Calculated properties

When trigonal SrSbPO6 [P312] is calculated with DFT-PBEsol, the static relative permittivity is 9.8.
When rhombohedral Hg4SSeTe2 [R3m] is calculated with MACE-MPA-0 (machine-learned potential), the frequency of the lowest Γ-point optical mode (negative values denote imaginary frequencies) is 20.45 cm-1.
When TaPd2Ni [P4/mmm] is calculated with hybrid DFT (HSE06), the mean atomic volume is 14.3 Å^3/atom.
When orthorhombic AlGaCO [Pmm2] is calculated with AM05, the calculated energy gap is 1.00 eV.
When trigonal TiSi2C3 [P3m1] is calculated with MS1 (remark: doubtful), the electron band mass is 0.83 mₑ.
When Al4TeSeS2 [R3m] is calculated with vdW-DF3-opt2, the mean atomic volume is 24.8 Å^3/atom.
When hexagonal LiHfNO [P-6m2] is calculated with MACE-MPA-0 (machine-learned potential) (remark: without LO-TO splitting), the top zone-centre optical mode is 532 cm-1.
We ran DFT (r2SCAN) on NiPt [C2/m] and found that its calculated energy gap is 0.00 eV. When Pt0.5Ni0.5 (alloy, disordered fcc, Fm-3m) is measured, the band gap is 0 eV (a metal, no gap).
When tetragonal AuCu [I4_1/amd] is calculated with MS1, the near-Fermi-level density of states (DOS, window half-width ≈ 0.2 eV) is 0.288 states/eV per atom and the average vF is 11.12 10⁵ m/s.
When monoclinic Fr2Ga2Bi2O [C2/m] is calculated with DFT (r2SCAN), the calculated energy gap is 0.28 eV.
We ran AM05 on MnIn12 [Im-3] and found that its magnetic moment per atom is 0.26 μ_B/atom.
We ran r2SCAN+D4 on tetragonal ZnIn2Se4 [P-42m] (-2% isotropic strain within the (001) plane) and found that its E(ε) − E(0) is 3.836 meV per atom and its avg. in-plane stress (+ = tension) is -1.174 GPa.
We ran PET-OMat-S (machine-learned potential) on tetragonal SrTa2Pt2 [I4/mmm] (remark: without LO-TO splitting) and found that its top zone-centre optical mode is 179 cm-1.
When tetragonal AuIn3Sb2Te2 [P-4m2] is calculated with DFT (r2SCAN) (remark: without LO-TO splitting), the top zone-centre optical mode is 179 cm-1.
When tetragonal SrCaO2 [P4/mmm] is calculated with RPA@r2SCAN, the E_form is -3.09 eV atom⁻¹.
When Sr2Ge [Fm-3m] is calculated with WC, the compression modulus is 30 GPa.
When monoclinic MgHfAs2 [C2/m] is calculated with r2SCAN+SOC, the mean atomic volume is 20.5 Å^3/atom.
We ran GW (G₀W₀@r2SCAN) on orthorhombic KMg2InSe2S2 [Fmm2] and found that its calculated energy gap is 3.55 eV.
We ran PBEsol on HSE06 bands + SOC on rock-salt CdS [Fm-3m] (remark: doubtful) and found that its directionally averaged electron mobility at 300 K is 196.0 cm² V⁻¹ s⁻¹, its electron mobility at 300 K averaged over directions in the strained plane is 196.0 cm² V⁻¹ s⁻¹, its electron drift mobility at 300 K, perpendicular to the strain plane is 196.0 cm² V⁻¹ s⁻¹, its isotropically averaged hole mobility (T = 300 K) is 26.90 cm² V⁻¹ s⁻¹, its μh (strain-plane average, 300 K) is 26.90 cm² V⁻¹ s⁻¹ and its hole mobility perpendicular to the strained plane at 300 K is 26.90 cm² V⁻¹ s⁻¹. As measured, CdS (P63mc) has an electron mobility of 0.035 m²/(V s) and a hole mobility of 0.005 m²/(V s) (300 K, pure).
We ran optPBE-vdW on KPS [P21/m] and found that its frequency of the lowest Γ-point optical mode (negative values denote imaginary frequencies) is -82.41 cm-1.
When InGa2Al2P5 [Imm2] is calculated with DFT (r2SCAN), the reciprocal of the direction-averaged inverse hole effective mass is 0.320 mₑ, the isotropic shear modulus μ (Hill approximation) is 50.03 GPa, the isotropic Young's modulus in the Voigt–Reuss–Hill (VRH) scheme is 125.5 GPa, the Poisson's ratio νH in the Hill approximation is 0.254 and the empirically predicted hardness HV is 7.555 GPa.
We ran DFT-PBEsol on tetragonal CoNiZn2 [P4/mmm] and found that its magnetic moment per atom is 0.24 μ_B/atom.
When NaCl-type MgTe is calculated with revM06, the calculated energy gap is 2.50 eV. In the lab, MgTe (zincblende, F-43m) shows a band gap of 3.4 eV (direct, low temperature).
When K3RbMg4Bi4 [I4mm] is calculated with DFT (r2SCAN), the mean atomic volume is 34.3 Å^3/atom.
When monoclinic AlNbO4 is calculated with BEEF-vdW, the calculated energy gap is 3.62 eV.
We ran hybrid DFT (HSE06) on trigonal MgZn3Se2Te2 [P3m1] (-3.6% isotropic strain within the (0001) plane) and found that its strain perpendicular to the (0001) plane is 2.183 %.
We ran SOGGA on chalcopyrite-type BeSiP2 (remark: doubtful: it includes the strain energy of another functional's geometry) and found that its E_form is -0.34 eV atom⁻¹.
When ZrNbBi [I4/mmm] is calculated with optB88-vdW, the E_form is -0.19 eV atom⁻¹.
We ran HISS on Y3Au2CuAl3 [P-62m] and found that its near-Fermi-level density of states (DOS, window half-width ≈ 0.2 eV) is 0.316 states/eV per atom.
When trigonal PbHgS2 [P3m1] is calculated with rev-vdW-DF2, the mean atomic volume is 31.3 Å^3/atom.
When Cd2ZnSeTeS [Cc] is calculated with DFT (r2SCAN), the electron band mass is 0.12 mₑ.
We ran GW (G₀W₀@r2SCAN) on trigonal InMnGaF6 [P312] (+3% isotropic strain within the (0001) plane) and found that its calculated energy gap is 6.22 eV.